DFT results

amorphous InGaZnO4 of low density (5.53 g/cm³), O atom (neighbours Ga at 1.81 Å (which has 4 O), Zn at 1.95 Å (5 O), In at 2.16 Å (5 O); 3.08 Å from the defect) at an O vacancy holding one H (charge +1; as H on metal; the missing O was bonded to 2 In, 1 Ga and 1 Zn; nearest metals Ga at 1.8 Å, In at 2.2 Å, In at 2.6 Å, Zn at 3.6 Å and Zn at 3.7 Å) | HSE06 ΔSCF on r2SCAN geometries (remark: not checked against measurements; a learned potential made the glass; includes a lasting rearrangement of the glass; without the cell's charged background, about 0.2 eV higher per unit of positive charge) | O 1s chemical shift in binding energy, referenced to the average of all O sites in the defect-free film: -0.67 eV